Simulation summary

Crystal	Theory	Remark	Hole barrier from the lower sheet into the upper [eV]
PtS2/SiH bilayer	r²SCAN+rVV10 with HSE06 band edges	this method failed a lab check: barrier for holes	1.36